Calculated properties

Task: estimate the r2SCAN result for LiSc2Mg8 in C2/m, monoclinic.
Answer: phonon contribution to the resistivity at T = 300 K along the best-conducting axis 21.56 μΩ·cm

Q: What does PBEsol give for eta-Ti3NiAl2N?
A: The phonon contribution to the resistivity at T = 300 K along the best-conducting axis is 81.05 μΩ·cm, the electrical resistivity anisotropy ratio (max/min) is 1.00, the electron-phonon resistivity at 77 K in the Ziman approximation is 6.69 μΩ·cm, the phonon-limited TCR at 300 K is 0.420 % per K, the Drude transport lifetime τtr at T = 300 K is 23.6 fs and the DFT-PBEsol intraband plasma frequency is 1.60 eV.

Task: estimate the r2SCAN result for Hf6ON2 in P-31m, trigonal.
Answer: phonon contribution to the resistivity at T = 300 K along the best-conducting axis 108.18 μΩ·cm

Q: What does r2SCAN give for Ca2Cu2Ga in Immm, orthorhombic?
A: The phonon contribution to the resistivity at T = 300 K along the best-conducting axis is 11.24 μΩ·cm.

Q: What does r2SCAN give for Zr2Ta2C3 in R-3m, rhombohedral?
A: The phonon contribution to the resistivity at T = 300 K along the best-conducting axis is 18.49 μΩ·cm, the electrical resistivity anisotropy ratio (max/min) is 1.09, the r2SCAN electron-phonon resistivity at 77 K in the Ziman approximation is 1.66 μΩ·cm, the temperature coefficient of the phonon-limited resistivity at 300 K in r2SCAN is 0.478 % per K, the electron transport lifetime τtr at 300 K (Drude model, r2SCAN) is 16.3 fs and the unscreened plasma frequency ωp from the r²SCAN functional is 3.97 eV.

Task: estimate the PBEsol result for NbMo3 in Fm-3m.
Answer: phonon contribution to the resistivity at T = 300 K along the best-conducting axis 5.60 μΩ·cm, electrical resistivity anisotropy ratio (max/min) 1.00, electron-phonon resistivity at 77 K in the Ziman approximation 0.57 μΩ·cm, phonon-limited TCR at 300 K 0.385 % per K, Drude transport lifetime τtr at T = 300 K 14.6 fs and DFT-PBEsol intraband plasma frequency 7.74 eV

Task: estimate the r2SCAN result for Ta2N (ditantalum nitride) in P-3m1, trigonal.
Answer: phonon contribution to the resistivity at T = 300 K along the best-conducting axis 12.83 μΩ·cm

Task: estimate the r2SCAN result for Sc4TiN5 in I4/mmm.
Answer: phonon contribution to the resistivity at T = 300 K along the best-conducting axis 25.42 μΩ·cm

Task: estimate the r2SCAN result for Ag5Ga in C2/m, monoclinic.
Answer: phonon contribution to the resistivity at T = 300 K along the best-conducting axis 6.37 μΩ·cm

Q: What does r2SCAN give for NbRhSi in Pnma, orthorhombic?
A: The phonon contribution to the resistivity at T = 300 K along the best-conducting axis is 42.47 μΩ·cm.

Task: estimate the PBEsol result for Sr3Ni4As4 in C2/m, monoclinic (remark: relaxed again into space group Immm).
Answer: phonon contribution to the resistivity at T = 300 K along the best-conducting axis 49.18 μΩ·cm, electrical resistivity anisotropy ratio (max/min) 1.82, electron-phonon resistivity at 77 K in the Ziman approximation 13.06 μΩ·cm, phonon-limited TCR at 300 K 0.350 % per K, Drude transport lifetime τtr at T = 300 K 7.5 fs and DFT-PBEsol intraband plasma frequency 3.11 eV

Task: estimate the r2SCAN result for Sc3Se2S2 in R-3m, rhombohedral (spin-orbit: if heavy).
Answer: phonon contribution to the resistivity at T = 300 K along the best-conducting axis 66.75 μΩ·cm, electrical resistivity anisotropy ratio (max/min) 19.77, Ziman resistivity ρe-ph at T = 77 K (r²SCAN plus SOC correction, if any) 13.32 μΩ·cm, r2SCAN phonon-limited temperature coefficient of resistivity α at 300 K with any correction for spin-orbit coupling 0.371 % per K, Drude momentum relaxation time of electrons at 300 K in r2SCAN, with any spin-orbit coupling correction included 7.8 fs and bare plasma frequency from the r2SCAN functional, after any correction for spin-orbit effects 2.53 eV